First-principles data

compound & space group & case & theory & result \\
\hline
H4SnNCl3 & R3 & on the lattice of H4SnNBr3 & HSE06 & computed electronic band gap 4.12 eV \\
Os4Rh5 & I4/mmm & - & PBEsol & E$_{form}$ 0.02 eV per atom \\
SnGe$_{3}$Se$_{3}$Te & Pm, no. 6 & [010]–[100] shear strain: +1.12% & rev-vdW-DF2 & computed electronic band gap 0.48 eV \\
TaNb$_{5}$Mo$_{6}$ & Immm, no. 71 & -1.5% (100) biaxial strain & SevenNet-0 (machine-learned potential) & strain-induced change in total energy 4.389 meV atom⁻¹; mean in-plane normal stress in the tension-positive convention -2.766 GPa \\
EuAgTeF & P4/nmm, no. 129 & [110] axis strained uniaxially by +3% & MACE-MPA-0 (machine-learned potential) & strain-induced change in total energy 3.297 meV atom⁻¹; uniaxial normal stress (compression negative) 1.480 GPa \\
Hf$_{5}$WZn$_{2}$ & I4/mmm, no. 139 & - & r²SCAN+SOC & E$_{form}$ -0.04 eV per atom \\
PbFCl-type GdOCl & - & [001] axis strained uniaxially by -3% & HSE06 & largest local magnetic moment (spin contribution) 6.847 μ_B \\
ZrNiGe & Pnma & +3% uniaxial strain along [100] & mBEEF & DOS within ~0.4 eV of E$_{F}$ 0.426 states/eV per atom \\